wurtzite ZnO (P6$_3$mc), Cu$_{Zn}$-V$_{O}$ pair, charge 0, spin 1/2, about Cs symmetry, nucleus: Zn with 4 O at 1.96 to 2.00 Å, 3.22 Å from the atom with the most spin, mean of 2 alike / DD-PBE0 on HSE06 geometries (remark: this charge is never the stable one) / quadrupole coupling eQVzz/h of ⁶⁷Zn -4.55 MHz / net spin on the atom (in its Voronoi cell) 0.001 electrons
InGaZnO$_4$ (P2/m), Li$_{Zn}$-W$_{In}$ pair, Ga and Zn ordered in rows, charge 0, spin 1, on the In site with 6 O at a mean 2.19 Å, about C1 symmetry, nucleus: Zn with 4 O at 1.96 to 2.03 Å, 3.55 Å from the atom with the most spin / hybrid DFT (HSE06) (remark: sensitive to the k-mesh) / quadrupole coupling eQVzz/h of ⁶⁷Zn 7.16 MHz / field-gradient asymmetry η 0.52 / net spin on the atom (in its Voronoi cell) 0.002 electrons / net s spin on the atom (in its PAW sphere) 0.001 electrons / net p spin on the atom (in its PAW sphere) 0.001 electrons